Computed values

G₀W₀@r²SCAN, with spin-orbit coupling where it matters, at 300 K predicts that silver zinc indium selenide (AgZnInSe3) (Cm, monoclinic) (start: r²SCAN, carriers: holes) has a G0W0 hole density-of-states effective mass of 1.75 mₑ. HSE gives scheelite-type F4SrZn a calculated E_g (direct) of 7.61 eV. r²SCAN+rVV10 predicts that intermetallic Y3NiSn3 (C2/m, monoclinic) has a density of 6.69 g/cc, an E_compound − E_competing phases of 16 meV per atom, a cohesive energy of the solid of 4.86 eV per atom and a Fermi-level density of states of 0.50 per eV per atom. r²SCAN predicts that Zn2OS (I-42d) has a ΔE_f of -1.24 eV per atom. r²SCAN+U gives tetragonal spinel Cr2CuO4 a Λ_50 (r2SCAN+U phonon BTE, 300 K) of 18.1 nm and a four-phonon scattering fraction for heat-carrying modes at room temperature from the Boltzmann transport equation with r2SCAN+U of 16.0 %. r²SCAN+rVV10 predicts that magnesium cadmium telluride (Mg3CdTe4) (P-4m2, tetragonal) has a ΔE_f of -0.90 eV per atom. AMSET without the carriers' screening of phonons (r²SCAN's bands fitted to HSE06's, with spin-orbit coupling) gives lithium copper indium selenide (LiCuIn2Se4) (I-4, tetragonal) an AMSET hole drift mobility at T = 900 K of 8 cm²/(V s), an AMSET-calculated p-type power factor maximized over carrier concentration at 900 K of 15.6 μW/(cm K²), a p-type Seebeck coefficient S (10¹⁹ cm⁻³, 900 K, AMSET) of 510 μV/K, a peak p-type ZT at 900 K with an assumed lattice thermal conductivity of 0.90, a hole mobility μ_h at 900 K along the second-highest-mobility axis (AMSET) of 8 cm²/(V s) and a polar optical phonon scattering rate of holes in the pure crystal at 900 K of 205.9 per ps. Boltzmann equation in the hybrid HSE06 predicts that GeO6Se2 (P2_1/c, monoclinic) has a relative coherence contribution to the lattice thermal conductivity at room temperature (BTE, HSE06) of 2.54 %, a ratio of κ_L along the most conductive direction to that along the least conductive at room temperature (Boltzmann transport, HSE06) of 2.02, a lowest directional lattice thermal conductivity at room temperature from the Boltzmann transport equation with HSE06 of 6.54 W m⁻¹ K⁻¹, an average phonon broadening relative to mode frequency at room temperature from the BTE with the HSE06 hybrid functional of 1.31 %, an orientationally averaged κ_ph at room temperature from the BTE with HSE06 force constants of 9.49 W m⁻¹ K⁻¹ and an average lattice thermal conductivity at room temperature for a grain size of 20 nm (HSE06) of 3.28 W m⁻¹ K⁻¹.